DFT results

Within AM05+SOC, PtRu3 (space group Pm-3m) is found to have a formation energy of 0.06 eV/atom.

Within PBEsol, Al4CuSi (space group I4_1/amd) is found to have a formation energy of -0.04 eV/atom.

Within r2SCAN, AlY2Sc (space group P4/mmm) is found to have a formation energy of -0.20 eV/atom.

Bi4O4Se3 (space group Amm2) was studied in LDA, where its formation energy equals -1.02 eV/atom.

SrCa2Se3 (space group P-3m1) was studied in LDA, where its formation energy equals -2.20 eV/atom.

Within r2SCAN, C4Hf3Nb (space group P4/mmm) is found to have a formation energy of -1.04 eV/atom.

BiIn2Sb (space group I-42d) was studied in PBEsol, where its formation energy equals -0.01 eV/atom.

CuSe2Y (space group P3m1) was studied in LDA, where its formation energy equals -0.96 eV/atom.